We ran LAK on ScInGaAlS6 in R3, #146 and found that its computed Eg is 2.26 eV.

When Li4Zn4SbP3 in P-43m is calculated with PBEsol, the computed Eg is 0.35 eV.